| Compound | Space group | Case | Functional | Result |
|---|---|---|---|---|
| ScCu2InO4 | C2/m | (010)-plane biaxial strain: +1% | DFT (r2SCAN) | longest distance from In to its first shell of neighbours 2.217 Å; strain normal to the (010) plane -0.863 % |
| InGa3Al2N6 | Cm | -1% uniaxial deformation along [100] | DFT (PBEsol) | longest distance from In to its first shell of neighbours 2.126 Å; mean transverse strain 0.271 % |
| InGa3Se4 | Cm | +0.75% uniaxial deformation along [100] | PBE+D3(BJ) | longest distance from In to its first shell of neighbours 2.633 Å; mean transverse strain -0.091 % |
| In2Si2O7 | C2/m | -1% biaxial strain in the (001) plane | DFT (PBEsol) | longest distance from In to its first shell of neighbours 2.224 Å; strain normal to the (001) plane 1.106 % |
| In3P2As | C222 | - | DFT (PBE) | longest distance from In to its first shell of neighbours 2.657 Å |
| Cu7In3 | C2 | +2% uniaxial strain along [010] | DFT (PBE) | longest distance from In to its first shell of neighbours 2.992 Å |
| InAgO | Pma2 | +1.6% uniaxial deformation along [010] | rev-vdW-DF2 | longest distance from In to its first shell of neighbours 2.171 Å; mean transverse strain -0.748 % |
| AlIn5As6 | Cm | -1% uniaxial strain along [010] | DFT (PBEsol) | longest distance from In to its first shell of neighbours 2.642 Å; mean transverse strain 0.303 % |
| InGa2PSb2 | Imm2 | - | DFT (PBEsol) | longest distance from In to its first shell of neighbours 2.770 Å |
| InGaAs2 | Cm | (001)-plane biaxial strain: -2% | DFT (PBEsol) | longest distance from In to its first shell of neighbours 2.647 Å; strain normal to the (001) plane 1.310 % |
| InCuO | Aem2 | - | DFT (PBEsol) | longest distance from In to its first shell of neighbours 2.564 Å |
| Sc3InN4 | C2/m | -0.8% biaxial strain in the (100) plane | DFT (PBE) | longest distance from In to its first shell of neighbours 2.335 Å; strain normal to the (100) plane 0.373 % |
| InScN2 | Pna2_1 | -1.2% uniaxial deformation along [100] | DFT (PBEsol) | longest distance from In to its first shell of neighbours 2.176 Å; mean transverse strain 0.479 % |
| YSc2In2N5 | Imm2 | - | DFT (PBEsol) | longest distance from In to its first shell of neighbours 2.393 Å |
| In3AlP2As2 | Cm | (100)-plane biaxial strain: +4.5% | DFT (PBEsol) | longest distance from In to its first shell of neighbours 2.695 Å; strain normal to the (100) plane -2.516 % |
| InBAsP | Pmn2_1 | (001)-plane biaxial strain: -2.4% | DFT (PBEsol) | longest distance from In to its first shell of neighbours 2.600 Å; strain normal to the (001) plane 1.973 % |
| Sr2Pd2In | C2/c | (100)-plane biaxial strain: +4.5% | DFT (r2SCAN) | longest distance from In to its first shell of neighbours 2.808 Å; strain normal to the (100) plane -4.070 % |
| Ga6AlInP8 | Pm | +1.6% uniaxial deformation along [010] | DFT (PBE) | longest distance from In to its first shell of neighbours 2.543 Å; mean transverse strain -0.361 % |
| ScIn2AlO6 | Cm | +1% uniaxial deformation along [100] | DFT (PBE) | longest distance from In to its first shell of neighbours 2.310 Å; mean transverse strain -0.277 % |
| Na5InS4 | P21/m | +0.75% biaxial strain in the (010) plane | DFT (PBEsol) | longest distance from In to its first shell of neighbours 2.492 Å; strain normal to the (010) plane -0.643 % |